Simulation summary

Compound; Space group; System; Method; Remark; Result
Bi2Al4O9; Pbam; Zr dopant on a Bi site, 1 in 4; DFT-r2SCAN; -; "net μ_spin per cell 1 μ_B; highest spin magnetic moment among all atomic sites 0.235 μ_B"
W3Mo4; I4/mmm; -; DFT-PBEsol; -; electronic density of states near the Fermi level (within about 0.4 eV) 0.569 states/eV per atom
(110) ScAu2Zn surface; Fm-3m; 4.6 Å film; DFT-HSE06; -; electronic density of states near the Fermi level (within about 0.2 eV) 0.462 states/eV per atom
MgZnHg2STe3; Amm2; -; DFT-PBEsol; -; average distance d_avg from Hg to the 4 nearest atoms 2.755 angstrom
HfTe5; Cmcm; W dopant on a Hf site, 1 in 6; rVV10; doubtful: the moment doesn't fit the electron count, so bands are partly filled on this k-mesh; "net μ_spin per cell 0.951 μ_B; highest spin magnetic moment among all atomic sites 0.657 μ_B"
Ca2Cu3InGa4; P-4m2; -; DFT-HSE06; -; electronic density of states near the Fermi level (within about 0.4 eV) 0.344 states/eV per atom
(001) TiTa2Nb6 surface; C2/m; 10.0 Å film; DFT-r2SCAN; -; theoretical E_g 0.00 eV
ZrTi2SiO8; Cmmm; neutral O vacancy (next to 1 Si and 2 Ti), 48-atom cell, from the pure elements; DFT-PBEsol; -; E_form 4.25 eV
PuOF; P4/nmm; (100) surface, 7.8 Å film; DFT-HSE06; -; VBM depth below vacuum 3.15 eV
V8Cr; I4/mmm; (100) surface, 13.3 Å film; DFT-HSE06; -; theoretical E_g 0.00 eV
Ti3TaCu2; P4/mmm; -; DFT-r2SCAN; -; theoretical E_g 0.00 eV
Hf2TiVO8; Pmmm; -; DFT-r2SCAN; -; "lattice parameter a 3.111 angstrom; b 6.567 angstrom; lattice parameter c 6.651 angstrom"
CrGeO4; I41md; (110) surface, 8.8 Å film; DFT-HSE06; doubtful: it includes the strain energy of another functional's geometry; E_surf 1.25 J/m2
ordered InAs0.5Sb0.5; Pmc21; neutral O at an interstitial site, 32-atom cell; AM05; doubtful: the k-points may have missed a band edge, or a crossing of bands; theoretical E_LUMO − E_HOMO 0.171 eV
Li2HgHF6; C2/m; neutral F vacancy (next to 1 Hg and 2 Li), 30-atom cell; DFT-PBEsol; -; electronic density of states near the Fermi level (within about 0.4 eV) 0.188 states/eV per atom
CsMg4SbBi2; P4/mmm; -; DFT-r2SCAN; -; "lattice parameter a 4.781 angstrom; lattice parameter c 11.61 angstrom"
(100) GdTe2 surface; P4/nmm; 4.4 Å film; HISS; doubtful; net spin moment 2.33 μ_B/atom
Rb3TcO4; I-42m; -; MACE-MPA-0 (machine-learned potential); -; "Hill shear modulus 8.46 GPa; polycrystalline Young's modulus (Hill) 23.01 GPa; C11 61.30 GPa; C12 19.10 GPa; C13 21.29 GPa; C33 25.47 GPa"
Ga2Si2O7; C2/m; -; DFT-r2SCAN; -; atomic volume 10.4 Å³ per atom
TaAu5; Amm2; -; DFT-r2SCAN; -; "lattice parameter a 4.819 angstrom; b 2.844 angstrom; lattice parameter c 15.29 angstrom"
V7Pt; I4/mmm; -; DFT-HSE06; -; electronic density of states near the Fermi level (within about 0.2 eV) 0.512 states/eV per atom
SnTeS4; Pmn21; sheet, 1 layer; HSE06+D3(BJ); -; CBM depth below vacuum 4.90 eV
famatinite-type Cu3AsSe4; -; Co dopant on an As site, 1 in 4; DFT-r2SCAN; -; "lattice parameter a 5.524 angstrom; lattice parameter c 11.05 angstrom; average bond length at the dopant site (4 nearest neighbors) 2.330 angstrom; relative change in volume per atom -1.623 %"
Ti2Ir2Co2ZnAl; P-4m2; neutral Ir-on-Ti antisite (site 2 of 2), 32-atom cell; DFT-r2SCAN; -; "mean radial shift ⟨Δr⟩ of the defect's first neighbours (negative if inward) -0.015 angstrom; largest atomic shift in the host crystal 0.027 angstrom"